With r²SCANh, we obtain for SrCdB2O5 in C2/c, #15 a calculated smallest direct gap of 4.91 eV, a density of 4.71 g/cm^3 and an E_hull (compound itself excluded from the hull) of -9 meV atom⁻¹.
With DFT (r2SCAN), we obtain for Ca2HfO4 in Pbca, #61 (temperature: 300) a LTC in the direction of easiest heat flow at 300 K from the phonon Boltzmann equation at the r2SCAN level of 5.82 W/(m·K), a mean κ_lat at 300 K with no phonon–isotope scattering (r2SCAN phonon BTE) of 5.20 W/(m·K), a four-phonon scattering rate of heat-carrying phonons normalized to their total rate at 300 K (Boltzmann equation, r2SCAN functional) of 6.2 %, a mean free path above which phonons carry half of the heat at 300 K (Boltzmann transport, r²SCAN) of 37.7 nm, a lattice thermal conductivity along the a axis at 300 K from the Boltzmann transport equation with r2SCAN of 5.82 W/(m·K) and a lattice thermal conductivity along the b axis at 300 K (BTE, r2SCAN) of 5.08 W/(m·K).
Calculations on K3TiSe3 in C2/m, #12 with r²SCAN+rVV10 yield an E_f of -1.41 eV/atom.
Calculations on RuP3 in P-1 with G₀W₀@r²SCAN yield a G₀W₀ onset energy for fast impact ionization by hot electrons of 4.58 eV, a calculated G0W0 band gap used for the impact ionization rates of 1.51 eV, a G0W0 onset of fast hole-initiated impact ionisation of 4.1 eV and a G_0W_0 lifetime τe at E − E_CBM = 15 eV of 0.59 fs.
With DFT (r2SCAN), we obtain for Bi2Ga4O9 in P21212 an εs of 16.1.
Calculations on Cs2Hf2O5 in C2/m, #12 with r²SCAN0 yield an E_f of -3.04 eV/atom.
With r²SCAN+rVV10, we obtain for ZnBeTe2 in I-42d (temperature: 300, grain: 20) a lattice thermal conductivity along the c axis at 300 K (BTE, r2SCAN) of 15.88 W/(m·K).
With DFT-PBEsol, we obtain for Hf2ZnN in P6_3/mmc, #194 a ρel-ph (T = 300 K, lowest-resistivity direction) of 32.01 μΩ·cm, a ratio of the largest to the smallest principal resistivity of 1.98, an electron-phonon resistivity at 77 K in the Ziman approximation of 7.76 μΩ·cm, a temperature coefficient of resistivity (TCR) due to electron-phonon scattering at 300 K of 0.358 % per K, a Drude transport lifetime τtr at T = 300 K of 8.3 fs and a DFT-PBEsol intraband plasma frequency of 3.92 eV.
With r²SCAN+rVV10, we obtain for Ti7Nb3Ga3Sb3 in P-62m a highest ⁹³Nb NQR transition frequency ν_NQR of 7.04 MHz.
With r²SCAN+rVV10, we obtain for barium antimonate in P-31m, #162 a calculated band gap of 3.79 eV.
Calculations on AgGaSnS4 in I-4, #82 with hybrid DFT (HSE06) yield a calculated band gap of 2.59 eV.
With r²SCAN+rVV10, we obtain for Cu2CdGeTeSe3 in Cm, #8 a net spin moment of 0.00 μ_B/atom.
Calculations on IrBi3 in Pnma, #62 with Meep, on r²SCAN yield a dense-line contrast of the mask of 92.8 % and a two-pitch best-focus delta of the mask of 12.3 nm.
With DFT (r2SCAN), we obtain for the (01-12) surface of Ti7Ni6 in R-3m an E_vac − EF of 4.08 eV.
Calculations on Li2PtO2 in Immm, #71 with AMSET without the carriers' screening of phonons (r²SCAN's bands fitted to HSE06's, with spin-orbit coupling) yield an AMSET-calculated hole mobility μh at 600 K of 3 cm² V⁻¹ s⁻¹, a maximum p-type power factor at 600 K from AMSET of 7.3 μW/(cm K²), a thermoelectric power from AMSET for 10¹⁹ holes/cm³ at 600 K of 526 μV K⁻¹, a p-type zT_max at 600 K for an assumed κ_lat of 0.36, an AMSET-calculated p-type mobility at 600 K along the axis with the second-highest mobility of 2 cm² V⁻¹ s⁻¹ and a Fröhlich scattering rate for holes in the pristine material at 600 K of 336.6 per ps.
With HSE06+D3, we obtain for In2ZrF6 in P-3m1, #164 a calculated band gap of 1.79 eV.